Within BLYP+D3, Cd4SnSiO8 in P3m1 is found to have a formation enthalpy of -1.6 eV atom⁻¹.
Within r2SCAN meta-GGA, B4N3P in Amm2, no. 38 is found to have a transverse sound velocity vt of the polycrystalline aggregate of 8.937 km/s and an elastic Debye temperature θD of 1503 K.